DFT results

[rev-vdW-DF2//r2SCAN+rVV10] atomic F adsorbed on hydroxylated hexagonal La2O3(0001), with 10.0 OH per nm², 0.83/nm² coverage (remark: not checked against measurements; one of several forms of this termination; the surface is metastable, as it has a lower form): adsorption energy (negative if bound) = -3.60 eV, adsorption energy (against half a free F2 molecule) = -2.42 eV
[rev-vdW-DF2] trisilylamine adsorbed on TiN(111), with a full layer of NH in the places of the next N, molecular adsorption, coverage 1.08 nm⁻² (remark: not checked against measurements; an idealized termination): adsorption energy (negative if bound) = -0.48 eV
[ωB97M-V//r2SCAN+rVV10] WF₆ on a fluorinated rutile SnO₂(110) slab with 4.7 terminal and 4.7 bridging F per square nanometre, molecular adsorption, coverage 0.78 nm⁻² (remark: not checked against measurements; depends on the slab's thickness): adsorption energy (negative if bound) = -0.37 eV
[r2SCAN+rVV10] C₂H₂ on fluorinated alpha-Al₂O₃(0001) with 15.3 bridge-bonded F per nm², molecular adsorption, coverage 0.73 nm⁻² (remark: not checked against measurements): adsorption energy (negative if bound) = -0.15 eV
[HSE06-D3//r2SCAN+rVV10] GaEt3 adsorbed on bare amorphous InGaZnO4, coverage 0.86 per nm², intact (remark: not checked against measurements; partly dissociated, with a bond stretched by over 18%; one small patch, and a learned potential made the glass; at best metastable, as a reacted form is lower in r2SCAN+rVV10): adsorption energy (negative if bound) = -2.02 eV
[r2SCAN+rVV10] HCl on clean InAs(110), molecular adsorption, coverage 0.64 nm⁻² (remark: this method missed its lab check): adsorption energy (negative if bound) = -0.57 eV
[r2SCAN+rVV10] SiCl₄ on the Si(100)-(2×1):F surface, one F on every dimer atom, molecular adsorption, coverage 0.85 nm⁻² (remark: not checked against measurements): adsorption energy (negative if bound) = -0.33 eV
[r2SCAN+rVV10//rev-vdW-DF2] RhF₄ on Si-terminated RhSi(011) (MnP prototype, axes b < a < c) (remark: the same calculation in rev-vdW-DF2 missed its lab check): adsorption energy (negative if bound) = -6.35 eV, formation energy (against Rh(s), HF(g) and H2(g)) = -1.48 eV